Mg3Pt2Zn in Cmmm by r2SCAN => interband contribution to ε_2 at 0.5 eV 70, interband contribution to ε_2 at 0.75 eV 76, interband contribution to ε_2 at 1 eV 48, interband contribution to ε_2 at 1.25 eV 30, interband contribution to ε_2 at 1.5 eV 23, interband contribution to ε_2 at 2 eV 11
AgCuO₂ in C2/m, monoclinic by r2SCAN => interband contribution to ε_2 at 3 eV 7.1, interband contribution to ε_2 at 5 eV 4.4